DFT results

Within GGA-PBEsol, the (110) cubic MgZrPtAg surface in No. 216 (9.3 Å thick layer) is found to have a theoretical band gap Eg of 0.00 eV. hexagonal NbRuGe in No. 187 was studied in PET-MAD-S 1.6 (machine-learned potential) (remark: without LO-TO splitting), where its highest optical phonon frequency at Γ equals 243 cm^-1. Within rev-vdW-DF2, the Ta_Ca defect (11-fold site) in monoclinic Ca2CuGe2 in No. 12 (1 in every 12 substituted) (remark: doubtful: it includes the strain energy of another functional's geometry) is found to have a substitutional energy of 2.53 eV. Within r²SCAN, Hf2Zr2VN5 in C2/m (remark: doubtful) is found to have a net spin moment of 0.15 μB/atom.